According to r²SCAN, rhombohedral Zn7Pt(O2)8 in R-3, no. 148 has a volume per atom of 10 Å^3/atom.

At the r2SCAN+rVV10 level, GaAl7P8 in F-43m shows a volume per atom of 20 Å^3/atom.

According to r²SCAN, U2Ru5In in Pbam has a volume per atom of 17 Å^3/atom.

At the r²SCAN level, cubic LiBa4Sb3O12 in Im-3m, no. 229 shows a volume per atom of 14 Å^3/atom.

According to r²SCAN, monoclinic Sc2Zr in C2/m, no. 12 has a volume per atom of 24 Å^3/atom.

According to r2SCAN+rVV10, tetragonal MgHgTe2 in P-4m2, no. 115 has a volume per atom of 34 Å^3/atom.

According to r2SCAN+rVV10, monoclinic KV2Te3 in P2_1/m, no. 11 has a volume per atom of 29 Å^3/atom.

According to r2SCANh, LiY18Cu5Si6S42 in R3 has a volume per atom of 20 Å^3/atom.